First-principles data

1. CoFe3Pd4 (C2/m): r2SCAN ρλ product along the least favorable axis 13.5 ×10⁻¹⁶ Ω m², spin polarization of the current 62 %
2. La2CuTe4 (P21/m): r2SCAN+rVV10 ρλ product along the least favorable axis 471 ×10⁻¹⁶ Ω m²
3. C2CoSm (Cc): r2SCAN ρλ product along the least favorable axis 226 ×10⁻¹⁶ Ω m²
4. IMnTe (Pmmn): r2SCAN+rVV10 ρλ product along the least favorable axis 33.0 ×10⁻¹⁶ Ω m², spin polarization of the current 100 %
5. Mg2Zn2Sn (Cmmm): r2SCAN ρλ product along the least favorable axis 10.9 ×10⁻¹⁶ Ω m²
6. Au3Zn4 (Immm): r2SCAN ρλ product along the least favorable axis 12.5 ×10⁻¹⁶ Ω m²
7. Li2P2Pt (P4/mbm): r2SCAN ρλ product along the least favorable axis 35.8 ×10⁻¹⁶ Ω m²
8. BCHfNi (P4/nmm): r2SCAN ρλ product along the least favorable axis 12.6 ×10⁻¹⁶ Ω m²
9. BCr2 (C2/m): r2SCAN ρλ product along the least favorable axis 14.3 ×10⁻¹⁶ Ω m²
10. SrRh2Ga2 (I4/mmm): r2SCAN ρλ product along the least favorable axis 39.8 ×10⁻¹⁶ Ω m²
11. GaMgPr (P-62m): r2SCAN ρλ product along the least favorable axis 235 ×10⁻¹⁶ Ω m²
12. FeLa2Si3 (Fmmm): r2SCAN ρλ product along the least favorable axis 123 ×10⁻¹⁶ Ω m²
13. GaMnNi3 (C2/c): r2SCAN ρλ product along the least favorable axis 37.5 ×10⁻¹⁶ Ω m²
14. Nb2Cr3Mn (R-3m): r2SCAN ρλ product along the least favorable axis 14.3 ×10⁻¹⁶ Ω m², spin polarization of the current -12 %
15. Ni6PdPt12 (R-3): r2SCAN ρλ product along the least favorable axis 12.9 ×10⁻¹⁶ Ω m², spin polarization of the current 22 %
16. Se4Ta3Te2 (P-6m2): r2SCAN+rVV10 ρλ product along the least favorable axis 246 ×10⁻¹⁶ Ω m², spin polarization of the current -11 %
17. La5In2Bi (I4/mcm): r2SCAN ρλ product along the least favorable axis 47.9 ×10⁻¹⁶ Ω m², spin polarization of the current 22 %
18. AuGe4La2Pt3 (P-4m2): r2SCAN ρλ product along the least favorable axis 23.6 ×10⁻¹⁶ Ω m²
19. Y3Fe (Pnma): r2SCAN ρλ product along the least favorable axis 55.8 ×10⁻¹⁶ Ω m²
20. GaMg3Pd (Pmmn): r2SCAN ρλ product along the least favorable axis 14.0 ×10⁻¹⁶ Ω m²
21. LaNi3Y (Cmcm): r2SCAN ρλ product along the least favorable axis 45.1 ×10⁻¹⁶ Ω m²
22. NiRh2Ir3 (C2/c): r2SCAN ρλ product along the least favorable axis 8.45 ×10⁻¹⁶ Ω m², spin polarization of the current -40 %
23. AsCuGeZr (P4/nmm): r2SCAN ρλ product along the least favorable axis 83.2 ×10⁻¹⁶ Ω m²
24. CuRh5W4 (Pmmm): r2SCAN ρλ product along the least favorable axis 16.1 ×10⁻¹⁶ Ω m²